Computed values

r2SCAN+D3(BJ)-ATM gives Ag2Cu7 (P-31m, No. 162) a near-Fermi-level density of states (DOS, window half-width ≈ 0.2 eV) of 0.270 states/eV per atom.

HSE06 hybrid DFT gives the Ga-III (1 1 0) surface (9.9 Å slab) a computed VBM–CBM gap of 0.00 eV. Experimentally, bulk Ga (phase not stated) has a band gap of 0 eV (a metal, no gap).

HSE06 hybrid DFT gives Zr2TiC2 (C2/m) a near-Fermi-level density of states (DOS, window half-width ≈ 0.2 eV) of 0.279 states/eV per atom.

SevenNet-l3i5 (machine-learned potential) gives the Mg4VO5 (0 0 1) surface (I4/m, No. 87) (4.2 Å slab) (remark: not the ground state) a surface energy σ of 0.83 J/m².

BEEF-vdW gives MoPtNi2 (I-4m2, No. 119) (remark: doubtful: it includes the strain energy of another functional's geometry) a formation energy of -0.15 eV atom⁻¹.

optPBE-vdW predicts that a 2D form of CoTeBr (C2/m, No. 12) (3L) has an ionization potential (IP) of 5.21 eV.

MACE-MPA-0 (machine-learned potential) gives Ti3RuZn2 (P4/mmm, No. 123) a bulk elastic modulus of 134 GPa.

HSE06 hybrid DFT predicts that the (11-20) surface of Mg2Cd3S4Te (R3m) (8.3 Å film) has an ionization potential (IP) of 6.23 eV.

HSE06 hybrid DFT gives Ga_Al^0 in LaPdGa2Al4 (P4/mmm, No. 123) (32 atoms per supercell) a near-Fermi-level density of states (DOS, window half-width ≈ 0.4 eV) of 0.180 states/eV per atom.

DFT (PBEsol) gives v_Cl^0 (site 1 of 2) in Cs2NiCl5 (I4mm, No. 107) (32 atoms per supercell) a computed energy gap between occupied and unoccupied states of 0.000 eV.

HSE06 hybrid DFT predicts that Na_Mo in bcc Mo (1 of 32 replaced) (remark: doubtful) has a ΔE_sub of 3.70 eV.

HSE06 hybrid DFT predicts that SbPS4 (C2221) has a lattice constant a of 6.959 angstrom, a lattice parameter b of 9.288 angstrom, a cell length c of 9.938 angstrom, a density ρ of 2.905 g/cc, an average distance from each atom to its closest neighbor of 2.117 angstrom and a minimum nearest-neighbour distance of 2.011 angstrom.

HSE06 hybrid DFT predicts that Zn_Pt in Sc4RhPt2Pd (R-3m, No. 166) (1 of 8 replaced) has a ΔE_sub of 2.01 eV.

HSE06 hybrid DFT predicts that the V4MoIr5 (1 1 0) surface (P4/mmm, No. 123) (3.9 Å slab) has a vacuum work function of 4.70 eV.

HSE06 hybrid DFT predicts that the TlCoBiCl6 (11-20) surface (P312, No. 149) (6.7 Å slab) has an ionization potential (IP) of 7.83 eV.

rev-vdW-DF2 predicts that Br substituting for S in Cs2TaSI5 (I4mm) (1 in 4) (remark: doubtful: the moment doesn't fit the electron count, so bands are partly filled on this k-mesh) has a net spin magnetisation per cell of 0.838 μ_B and a maximum atom-resolved spin moment of 0.536 μ_B.